| Formula | Symmetry | Case | Theory | Remark | Result |
|---|---|---|---|---|---|
| Br transfer to the surface (MoO2Br2* → MoO2Br* + Br*) on the Si-terminated Mo3Si(110) slab with a preadsorbed H layer of 14.8 atoms nm⁻² | - | lateral cell area: 1.35 nm² | r2SCAN+rVV10//rev-vdW-DF2 | the same calculation in rev-vdW-DF2 missed its lab check on clean surfaces' barriers; the barrier may be too high, as the path starts above the reactants' lowest state; the layer rearranges into a higher form than its reference, and a lower one may exist | transition-state energy referenced to the vapor-phase reactant -2.26 eV; change in transition-state energy from the clean surface, with both energies relative to the gas 0.79 eV |
| reaction NiCp(NO)(g) + 5/2 [AlH(CH3)2]2(g) → NiAl(s) + AlCp(g) + 3 Al(CH3)3(g) + HCHO(g) + 3 H2(g) + 1/2 N2(g) | - | - | r2SCAN+rVV10//rev-vdW-DF2 | this method missed its lab check, putting depositions too far uphill | ΔE_elec of reaction 0.73 eV; ΔG_rxn (200 °C, each gas at 1 bar) -2.92 eV; ΔG_rxn (300 °C, each gas at 1 bar) -3.60 eV; ΔG_rxn (400 °C, each gas at 1 bar) -4.28 eV |
| the reaction Al(C2H5)2Br* → Al(C2H5)2* + Br* on Al-terminated D023-ZrAl3(110) | - | - | r2SCAN+rVV10//rev-vdW-DF2 | the same calculation in rev-vdW-DF2 missed its lab check; a reactant or product has no intact minimum | activation energy (E_a) relative to the adsorbed reactant state 0.02 eV; transition-state energy referenced to the vapor-phase reactant -1.80 eV |
| Mo3Al | Pm-3n, cubic | isolated [111] wire in vacuum, 0.74 nm in diameter,, 24 atoms/cell, cell formula Al6Mo18, 300 K, I ∥ wire axis | RPBE on rescaled r2SCAN geometries | not checked against measurements; functionals differ widely on its moments | ballistic conductance G with a rigid -0.2 eV shift of the Fermi level 3.94 G₀; ballistic conductance G with a rigid -0.1 eV shift of the Fermi level 3.93 G₀; ballistic conductance G with a rigid +0.1 eV shift of the Fermi level 4.73 G₀; ballistic conductance G with a rigid +0.2 eV shift of the Fermi level 3.39 G₀ |